SrInO2(NO2) (P-1); r2SCAN; formation energy from the elements: -1.7 eV/atom
γ-CuBr (F-43m); the RPA on the rivals' mixture (on r²SCAN's orbitals); ΔE_RPA relative to the competing phase mixture: -58 meV atom⁻¹
Mo9Ge (P2_1/m); r2SCAN; calculated band gap: 0.0 eV
In10SnS14 (Pm); HSE06; calculated min. direct gap: 1.80 eV
Ge3WN4 (P-1); r2SCAN; magnetization M: 0.0 μB per atom
CaSiO3 (R-3), (11-23) surface; r2SCAN; surface energy σ: 0.4 J m-2
BaC3P3O9NH10 (P-1); r2SCAN; formation energy from the elements: -1.3 eV/atom
GaReI6 (P-1); r²SCAN+rVV10; formation energy from the elements: -0.3 eV/atom
Ba3Fe4Pd2As6 (I4/mmm), (103) surface; r2SCAN; surface energy σ: 0.8 J m-2
K4PbO3(O2) (P-1), (101) surface; r2SCAN; VBM depth below vacuum: 3.2 eV
HgAs2S4 (C2), reaction: uptake_O2; the RPA on a reaction (on r²SCAN's orbitals); RPA energy released on O2 uptake: 4.04 eV per molecule
Fe8Si (R-3), (01-12) surface; r2SCAN; E_vac − EF: 4.1 eV